DFT results

Compound	Symmetry	Case	Functional	Distance between Ta and its nearest neighbor As in the +1 charge state [Å]	Magnitude of the Ta displacement from its lattice site for defect charge +1 [Å]	Distance between Ta and its nearest neighbor As in the 0 charge state [Å]	Magnitude of the Ta displacement from its lattice site for defect charge 0 [Å]
Al4Sb3As	P-43m	Ta on Al's site, an ordered alloy	HSE	2.54	0.10	2.57	0.10